Computed values

[r2SCAN (VASP, relaxed)] substitutional P on the Ge site coordinated by 4 Ti and 2 Ge (site 1) in an amorphous Ti0.50(Si,Ge)0.50 contact layer on Si0.5Ge0.5 (sample 24): dopant segregation energy referenced to the bulk = -1.43 eV, electron Schottky barrier shift ΔφBn = -0.0101 eV, extra volume due to the impurity atom = -0.660 Å³
[r2SCAN (CP2K, on a learned potential's structure)] Σ9(221) boundary in copper with sulfur segregated to interstitial site 3: specific GB resistivity γ = 0.7686 fΩ m²
[PET-MAD (a learned potential)] jump of potassium along O–Si(IV)–O around site 15 in model D of amorphous SiO2 (∠Si–O–Si = 115° and 139°): E_form vs. the atom in crystalline Si = -7.89 eV, final-state energy relative to the initial state of the hop = 0.460 eV
[PET-MAD (a learned potential)] Σ9(221) boundary in iridium with phosphorus segregated to interstitial site 2: E_seg per defect = -1.16 eV, GB energy = 0.331 J m-2, excess free volume = 0.796 Å
[r2SCAN (VASP, relaxed, k points: 4)] B-doped a-Ti0.50Si0.50/Si contact (sample 9, dopant on Si site 1 in plane 4, with 4 Si neighbors): dopant segregation energy referenced to the bulk = -1.02 eV, electron Schottky barrier shift ΔφBn = 0.538 eV, extra volume due to the impurity atom = -11.7 Å³
[PET-MAD (a learned potential)] Si hopping along Si⁰-C(for Si¹⁺)-CH2(for O) at a Si(110)/SiO2 interface, model A (entry 46: Si-Si 2.36 Å, Si-O-Si 146°) at +1.4% strain: final-state energy relative to the initial state of the hop = -0.540 eV, Em = 0.966 eV
[a tunnelling model on r2SCAN (VASP, unrelaxed)] S for Ge in the film (site 1, with 5 Ti and 1 Ge as neighbours) at a contact of amorphous Ti0.50(Si,Ge)0.50 on Si0.5Ge0.5, wide sample 3: common logarithm of the specific contact resistance ρc in Ω·cm² = -9.00
[HSE06 (VASP, on relaxed structures)] As moving between two O atoms bonded to the same Si⁴⁺ at the Si(111)/SiO2 interface (model A, around site 8, with Si–O–Si angles of 131° and 117°): E_form vs. the atom in crystalline Si = 3.78 eV, final-state energy relative to the initial state of the hop = -0.545 eV
[PET-MAD (a learned potential)] Σ9(221) boundary in molybdenum with oxygen segregated to interstitial site 1: E_seg per defect = -2.30 eV, GB energy = 0.778 J m-2, excess free volume = 0.387 Å
[PET-MAD (a learned potential)] Ru (10-15) grain boundary with C segregated to interstitial sites 1 and 2: E_seg per defect = -1.11 eV, GB energy = 0.598 J m-2, excess free volume = 0.380 Å
[HSE06 (VASP)] O on Pt(111) under -3% strain: adsorption energy of atomic oxygen at 1/4 monolayer coverage = -0.665 eV, ΔE_ads(O, 1/4 → 1/2 ML) = 0.0367 eV, adsorption energy of oxygen on increasing the coverage from 1/2 to 1 ML = 1.47 eV, Δφ(θ = 1/4 ML) = 0.19 eV
[PET-MAD (a learned potential, unrelaxed)] interstitial Ga in the amorphous film of an a-Ti0.50(Si,Ge)0.50/Si0.5Ge0.5 contact (site 1, 3 Ge and 2 Si neighbors, sample 15): dopant segregation energy referenced to the bulk = 0.815 eV